{"formula": "Sc₂InN", "case": "(10-10) film, ~14 Å thick, indexed on the ordered crystal's axes", "xc": "HISS", "density of states within about 0.2 eV of the Fermi level [states/eV per atom]": 0.457}